DFT results

Task: estimate the r²SCAN result for the 119Sn Mössbauer resonance in orthorhombic Au5Sn (Cmmm).
Answer: δIS (Sn, rel. to CaSnO3 or SnO2) 2.18 mm/s and quadrupole splitting (QS) at the Sn site -0.11 mm/s

Task: estimate the r²SCAN+rVV10 result for the 119Sn Mössbauer resonance in orthorhombic Rb2SnSb (Pbcm).
Answer: δIS (Sn, rel. to CaSnO3 or SnO2) 2.49 mm/s, quadrupole splitting (QS) at the Sn site -1.00 mm/s, electric field gradient (EFG) Vzz at tin nuclei 11.2 ×10²¹ V/m² and η of the EFG at Sn 0.69

Task: estimate the r²SCAN+rVV10 result for the 119Sn Mössbauer spectrum of AlSnBrCl4 (C2/m).
Answer: δIS (Sn, rel. to CaSnO3 or SnO2) 4.08 mm/s, quadrupole splitting (QS) at the Sn site 1.21 mm/s, electric field gradient (EFG) Vzz at tin nuclei -13.2 ×10²¹ V/m² and η of the EFG at Sn 0.81

Task: estimate the r²SCAN result for the 119Sn Mössbauer resonance in orthorhombic Ca2NiIrSn2 (Ibam).
Answer: δIS (Sn, rel. to CaSnO3 or SnO2) 1.72 mm/s, quadrupole splitting (QS) at the Sn site 0.10 mm/s, electric field gradient (EFG) Vzz at tin nuclei -1.21 ×10²¹ V/m² and η of the EFG at Sn 0.25

Q: What does r²SCAN give for the 119Sn Mössbauer resonance in tetragonal Pd14SnSb (P4/mmm)?
A: The δIS (Sn, rel. to CaSnO3 or SnO2) is 1.46 mm/s, the quadrupole splitting (QS) at the Sn site is 0.30 mm/s, the electric field gradient (EFG) Vzz at tin nuclei is -3.63 ×10²¹ V/m² and the η of the EFG at Sn is 0.00.

Task: estimate the r²SCAN+rVV10 result for the 119Sn Mössbauer resonance in monoclinic Rb2Zn2SnTe4 (C2/m).
Answer: δIS (Sn, rel. to CaSnO3 or SnO2) 3.77 mm/s, quadrupole splitting (QS) at the Sn site -0.86 mm/s, electric field gradient (EFG) Vzz at tin nuclei 10.4 ×10²¹ V/m² and η of the EFG at Sn 0.04

Task: estimate the r²SCAN+rVV10 result for the 119Sn Mössbauer resonance in monoclinic LaAgSnTe3 (P21/m).
Answer: δIS (Sn, rel. to CaSnO3 or SnO2) 3.70 mm/s, quadrupole splitting (QS) at the Sn site 0.50 mm/s, electric field gradient (EFG) Vzz at tin nuclei -5.90 ×10²¹ V/m² and η of the EFG at Sn 0.33

Q: What does r²SCAN+rVV10 give for the 119Sn Mössbauer resonance in monoclinic LiTlSnBr4 (P21/m)?
A: The δIS (Sn, rel. to CaSnO3 or SnO2) is 4.10 mm/s, the quadrupole splitting (QS) at the Sn site is -0.71 mm/s, the electric field gradient (EFG) Vzz at tin nuclei is 8.11 ×10²¹ V/m² and the η of the EFG at Sn is 0.55.

Task: estimate the r²SCAN result for the 119Sn Mössbauer resonance in tetragonal CaLaSn (P4/nmm).
Answer: δIS (Sn, rel. to CaSnO3 or SnO2) 1.83 mm/s, quadrupole splitting (QS) at the Sn site -0.19 mm/s, electric field gradient (EFG) Vzz at tin nuclei 2.29 ×10²¹ V/m² and η of the EFG at Sn 0.00

Q: What does r²SCAN give for the 119Sn Mössbauer resonance in orthorhombic AgAu3Sn (Cmcm)?
A: The δIS (Sn, rel. to CaSnO3 or SnO2) is 2.35 mm/s, the quadrupole splitting (QS) at the Sn site is 0.55 mm/s, the electric field gradient (EFG) Vzz at tin nuclei is -6.62 ×10²¹ V/m² and the η of the EFG at Sn is 0.06.

Task: estimate the r²SCAN result for the 119Sn Mössbauer resonance in monoclinic Sr6AuSn2 (P21/c).
Answer: δIS (Sn, rel. to CaSnO3 or SnO2) 2.00 mm/s, quadrupole splitting (QS) at the Sn site 0.67 mm/s, electric field gradient (EFG) Vzz at tin nuclei -7.90 ×10²¹ V/m² and η of the EFG at Sn 0.42

Q: What does r²SCAN+rVV10 give for the 119Sn Mössbauer spectrum of BiAuSnTe3 (P21/m)?
A: The δIS (Sn, rel. to CaSnO3 or SnO2) is 3.57 mm/s, the quadrupole splitting (QS) at the Sn site is -0.52 mm/s, the electric field gradient (EFG) Vzz at tin nuclei is 5.87 ×10²¹ V/m² and the η of the EFG at Sn is 0.62.